First-principles data

Calculations on Sr on the La site next to Y on the La site in hexagonal lanthanum oxide (charge 0, spin 1/2, about C1 symmetry, nucleus: La with 7 O at 2.32 to 2.85 Å, 2.85 Å from the atom with the most spin) with r2SCAN on HSE06 geometries (remark: a lower, rearranged state exists; the isotropic part lacks core polarization) yield an isotropic ¹³⁹La hyperfine coupling a of 2.80 MHz and an axial ¹³⁹La hyperfine coupling b (A∥ = a + 2b) of 11.6 MHz.